Simulation summary

Task: estimate the r²SCAN result for an O atom (neighbours Zn at 1.99 Å (which has 4 O), Zn at 2.12 Å (4 O), In at 2.13 Å (3 O), In at 2.19 Å (5 O); 2.62 Å from the defect) at an O vacancy (charge +1; the missing O was bonded to 3 In and 1 Ga; nearest metals In at 2.3 Å, Ga at 2.3 Å, In at 2.4 Å, In at 2.5 Å and In at 3.6 Å) in amorphous InGaZnO4 of low density (4.75 g/cm³) (remark: a learned potential made the glass; this form is never the stable one in HSE06).
Answer: s-projected atomic spin population (PAW sphere) 0.004 electrons and α minus β p-electron population in the atom's PAW sphere 0.050 electrons